Calculations on LuSeO3Cl in Pnma, orthorhombic with HSE yield a calculated band gap of 6.00 eV.

Calculations on MoSrAsO6 in P312, trigonal with HSE yield a calculated band gap of 2.06 eV.

With HSE, we obtain for strontium silver gallium nitride (Sr2AgGaN) in P21/m, monoclinic a calculated band gap of 0.00 eV.

With r2SCAN+rVV10, we obtain for La4GeAsSe2 in P2/m, monoclinic a calculated band gap of 0.00 eV.